Rb3U2NpS6 (C2/m) was studied in r²SCAN+rVV10, where its average Bader charge of Rb equals 0.79 e, its average Bader charge of U equals 1.93 e, its average Bader charge of Np equals 1.85 e and its average Bader charge of S equals -1.35 e.
Within r2SCAN, Y2Fe3Al9 (C2/c) is found to have an yttrium 4d density of states at the Fermi energy per eV per yttrium atom of 0.45, an iron 3d density of states at the Fermi energy per eV per iron atom of 0.95 and an aluminum 3p density of states at the Fermi energy per eV per aluminum atom of 0.19.